Simulation summary

PdSiS2Te (C2/m, no. 12) / r2SCAN+rVV10 / ⟨dNN⟩ (Si site, 3-fold coordination) 2.155 Å